[optB88-vdW] cubic MgRh2 intermetallic in Fd-3m, Pb on the Mg site, x_Pb = 25%: electronic density of states near the Fermi level (within about 0.4 eV) = 0.905 states/eV per atom
[HSE06] orthorhombic ordered YCu2Ga0.5Al1.5 in C222, Ge on the Al site (4-fold site), 1 out of 9: electronic density of states near the Fermi level (within about 0.4 eV) = 0.388 states/eV per atom
[HSE06] Zr7Te in Fm-3m, Cl substituting for Te, 1 in 4: electronic density of states near the Fermi level (within about 0.4 eV) = 0.935 states/eV per atom
[r²SCAN] RuAl6Si2 in P31m, neutral Al-on-Si antisite, 27-atom cell: electronic density of states near the Fermi level (within about 0.4 eV) = 0.297 states/eV per atom
[HSE06] cubic Sr2Ir2O7 (strontium iridium oxide) in Fd-3m: electronic density of states near the Fermi level (within about 0.4 eV) = 0.386 states/eV per atom, spin polarization ratio near the Fermi energy = -22.61 %, largest local spin magnetic moment μ_spin = 0.334 μB
[SCAN+rVV10] rhombohedral LaY2Fe9 intermetallic in R-3m: electronic density of states near the Fermi level (within about 0.4 eV) = 0.824 states/eV per atom, spin polarization ratio near the Fermi energy = -55.02 %, largest local spin magnetic moment μ_spin = 2.563 μB
[r²SCAN] Co3Sn2Se2 in R-3m, I substituting for Se, 1 in 8: electronic density of states near the Fermi level (within about 0.4 eV) = 0.470 states/eV per atom, spin polarization ratio near the Fermi energy = -11.57 %, total spin magnetic moment of the cell = 11.41 μB, largest local spin magnetic moment μ_spin = 1.272 μB
[LAK] rhombohedral Hf2GaC (hafnium gallium carbide) in R3m: electronic density of states near the Fermi level (within about 0.4 eV) = 0.271 states/eV per atom
[r²SCAN] triclinic ordered W2.5Mo2.5Ge3 in P1, neutral Ge vacancy defect (next to 5 Mo and 5 W), 32 atoms per supercell: electronic density of states near the Fermi level (within about 0.4 eV) = 0.554 states/eV per atom
[r²SCAN] TaWMo2N4 in C2, neutral Ta-on-Mo antisite (site 2 of 2), 24-atom cell: electronic density of states near the Fermi level (within about 0.4 eV) = 0.467 states/eV per atom
[HSE06] orthorhombic Hf2TiNbSi8 (hafnium titanium niobium silicide) in C222, Sc on the Hf site, 1 out of 8: electronic density of states near the Fermi level (within about 0.4 eV) = 0.215 states/eV per atom
[r2SCAN-L] hexagonal Pd3Cd intermetallic in P63/mmc: electronic density of states near the Fermi level (within about 0.4 eV) = 0.866 states/eV per atom